Within r²SCAN, BaScZn2 (space group P4/mmm, No. 123) is found to have an imaginary part of the interband dielectric function at 3 eV of 8.6 and an imaginary part of the interband dielectric function at 5 eV of 5.0.

Ba3ZnSb2O9 (space group P-3m1, No. 164) was studied in r²SCAN, where its shortest Sb–O distance equals 1.95 angstrom, its shortest Zn–O distance equals 2.12 angstrom and its shortest Ba–O distance equals 2.86 angstrom.

Within r²SCAN, CuAgSn (space group F-43m, No. 216) is found to have a shortest Cu–Ag distance of 2.65 angstrom and a shortest Cu–Sn distance of 2.65 angstrom.

In the lab, CaHg2 (phase not stated) shows a formation enthalpy of -169 kJ/mol (298 K, Knudsen effusion mass spectrometry). Within r²SCAN, CaHg2 (space group P6/mmm) is found to have an E_form of -0.53 eV per atom.

Within r²SCAN, TiNi4Au (space group F-43m, No. 216) is found to have a closest Ni–Ni contact distance of 2.35 angstrom, a shortest Ni–Au distance of 2.76 angstrom and a shortest Ti–Ni distance of 2.76 angstrom.

Within r²SCAN, CsFeAlH6 (space group P312, No. 149) is found to have a valence-band hole effective mass within the ab plane of 8.4 m₀ and a mh* along c of 16 m₀.

CsK3ZnBi2 (space group P63/mmc, No. 194) was studied in r2SCAN + SOC, where its spin splitting of the valence band equals 0.00 meV, its spin-splitting parameter α of the valence band equals 0.00 eV Å, its spin splitting ΔCB equals 0.00 meV and its spin-splitting coefficient α for conduction electrons equals 0.00 eV Å.

Within r²SCAN, YMg3Zn4 (space group P4/mmm, No. 123) is found to have an atomic volume of 18.6 Å³ per atom.

UTeCl9 (space group P-1, No. 2) was studied in r2SCAN+rVV10, where its magnitude of ms(U) with SOC equals 0.98 Bohr magnetons.

MgCuAuIn (space group F-43m, No. 216) was studied in r²SCAN, where its second-order elastic constant C11 equals 102 GPa, its second-order elastic constant C12 equals 95.7 GPa and its second-order elastic constant C44 equals 57.4 GPa.

C16H24Mn2N2O10 (space group P-1, No. 2) was studied in r2SCAN+rVV10, where its atomic volume equals 8.8 Å³ per atom.

Within r²SCAN, La8Al (space group I4/mmm) is found to have a width of the hyperbolic region of 0.00 eV and an average interband contribution to Im(ε) in the 800–2500 nm range of 62.